Simulation summary

formula, system, theory, remark, ΔΔE_ads vs. clean surface (positive = weaker binding) [eV]
NH2NH(ads) on Mo(110) with an initial acetylacetonate coverage of 2.3 per nm², "1.75 nm² cell, acac: acetylacetonate", RPBE//rev-vdW-DF2, the same calculation in rev-vdW-DF2 missed its lab check on clean surfaces; the layer has a lower arrangement that the search missed; the clean surface's cell may differ in width, 0.62
CH3CHI on Me-amd-precovered Ru(0001) (3.1 Me-amd/nm²), "1.59 nm² cell, Me-amd: N,N'-dimethylacetamidinate", optB88-vdW//rev-vdW-DF2, the same calculation in rev-vdW-DF2 missed its lab check on clean surfaces; the clean surface's cell may differ in width, 0.59
NH2 on Ir(211) at an initial Cp coverage of 1.6 nm⁻², surface cell area 1.82 nm², r2SCAN+rVV10//rev-vdW-DF2, the same calculation in rev-vdW-DF2 missed its lab check on clean surfaces; the clean surface's cell may differ in width, 0.20